Calculated properties

Formula; System; Functional; Remark; Result
regular Si-N bond at the nitrogen-treated SiO2/4H-SiC interface, polar faces; 0.3 Å into the amorphous SiO2 from interface 1, the Si face, (0001), of 4H-SiC against nitrided SiO2, total charge 0, reaction: Si-N + HF → Si-F + H-N; DFT-HSE06; "one path at one site in one model; an end point may not be fully relaxed; more than one step, with one saddle converged; not checked against measurements"; activation energy for the reverse reaction, E_a,r 0.84 eV
HfO2(001) (monoclinic phase, bare surface); etch step Cl2(g) → Cl (on 1 Hf and 1 O) + Cl (on 2 Hf), with the surface's Hf-O formed, and Hf-O parted (Cl2 breaking its Cl-Cl bond), 1.06 nm² surface cell; r2SCAN+rVV10; "not checked against measurements; a barrierless path may exist; a higher saddle may lie on the way; the saddle covers only a later part of the step; the saddle covers only part of the step; the saddle may be that of another motion; the surface is metastable, as it has a lower form"; backward reaction barrier 0.47 eV
near-interface Si dangling bond backed by three Si, SiO2 on Si(001), model 3; 0.8 Å into the Si from interface 2, total charge 0, reaction: Si• + NH3 → Si-NH2 + H; DFT-r2SCAN; "one path at one site in one model; the bonds that change differ from those named; the released atom ends up bonded, not free; the products have a lower arrangement; not checked against measurements"; activation energy for the reverse reaction, E_a,r 0.75 eV
amorphous SiO2 surface with an F coverage of 4.1 nm⁻²; "etch step (*O)SiF3 + CF3(g) → *O• + SiF3(CF3)(g) (CF3• breaking the last Si-O back bond, from the Si side; once the site has reacted with 2 HF), 1.45 nm² cell, Si site starting with 1.56, 1.57 and 1.57 Å bonds to F and one 1.60 Å bond to O"; RPBE//r2SCAN+rVV10; "r2SCAN+rVV10 missed its lab check on barriers; a lower path may exist; one patch of a glass that a learned potential made; one site of one small amorphous model; other bonds change too; semilocal DFT tends to lower or remove radicals' barriers; the surface is metastable, as it has a lower form"; "reverse activation energy from the adsorbed products 0.55 eV; E_a,overall (largest rise from any state to a later one, incl. desorption) 3.12 eV"
bare β-Si3N4(0001); reaction Ti(NMe2)4 → Ti(NMe2)3* + NMe2* (dissociative adsorption), 1.50 nm² supercell; RPBE//r2SCAN+rVV10; "r2SCAN+rVV10 missed its lab check on barriers; a lower path may exist; other bonds change too"; ΔE‡_rev 1.82 eV
silicon (100)-(2×1) with a single bromine on each dimer atom; etch step (*Si)2(*SiBr)SiBr + F(g) → (*Si)2SiBrF + *SiBr• (F• breaking the Si-Si dimer bond), 1.18 nm² surface cell; HSE06-D3(BJ)//r2SCAN+rVV10; "this method missed its lab check on barriers; a barrierless path may exist; a lower path may exist; its electronic state is in doubt; other bonds change too; semilocal DFT tends to lower or remove radicals' barriers; the etchant has already bound at the start; the path was followed in a higher electronic state; the saddle covers only part of the step; the saddle may be that of another motion"; backward reaction barrier 0.87 eV